DFT results

| formula | space group | method | remark | formation energy [eV/atom] |
|---|---|---|---|---|
| CH₃N₃O₂Se | P1̄, no. 2 | r²SCAN+D3(BJ) | - | 0.06 |
| InSc₃Se₃S₃ | R3, no. 146 | MS0 | doubtful: it includes the strain energy of another functional's geometry | -1.58 |
| TaFeP | Pnma | PBEsol | - | -0.97 |
| SrInAs | P-6m2 | HSE06 | - | -0.61 |
| ScYO₄ | Cm, no. 8 | HSE06 | - | -3.08 |
| Cd2Mg4Se3Te3 | P3m1 | PBEsol | - | -0.81 |
| Cs4CdZnSn2 | C2/m | r2SCAN | - | -0.28 |
| Al₃Ga₂NSb₄ | R3m, no. 160 | LDA | doubtful: it includes the strain energy of another functional's geometry | -0.11 |
| AlGaAu₂Y | P4/nmm, no. 129 | PBEsol | - | -0.71 |
| Sn₂ZnLa | P2₁/m, no. 11 | r2SCAN | doubtful: it includes the strain energy of another functional's geometry | -0.50 |
| Mo₄Hf₅ | P3̄m1, no. 164 | WC | - | -0.04 |
| FeNb₄Zr₂As₂ | Amm2, no. 38 | MS0 | doubtful: it includes the strain energy of another functional's geometry | -0.44 |
| ordered Cs₀.₂Na₀.₈Cl | Immm, no. 71 | PBEsol | - | -1.82 |
| Fe₅Si | P4/mmm, no. 123 | AM05 | doubtful: it includes the strain energy of another functional's geometry | -0.17 |
| In₄Fe | Im3̄m, no. 229 | MS0 | - | 0.07 |
| C₁₀H₁₀AuN₂S₈ | P1̄, no. 2 | HSE06+D3(BJ) | - | -0.01 |
| Al₂Sc₂YN₅ | I4/mmm, no. 139 | r2SCAN | - | -1.59 |
| PbCs₂Br₄ | C2/m, no. 12 | r²SCAN+rVV10 | doubtful: it includes the strain energy of another functional's geometry | -1.81 |
| Ga₂Ir₃Sr | P6/mmm, no. 191 | SevenNet-0 (machine-learned potential) | - | -0.49 |
| Al₂PtRhFe₂Ti₂ | P4̄m2, no. 115 | PET-OMat-S (machine-learned potential) | - | -0.76 |
| PdGeS2Se | C2/m | rev-vdW-DF2 | - | -0.38 |
| Mg₂SrP₂O₈ | R3̄, no. 148 | PBEsol | - | -2.80 |
| In₂CuAu₂Ni | P3m1, no. 156 | OFR2 | doubtful: it includes the strain energy of another functional's geometry | -0.05 |
| SnHf₄BN₄ | I4/m, no. 87 | LDA | doubtful: it includes the strain energy of another functional's geometry | -1.33 |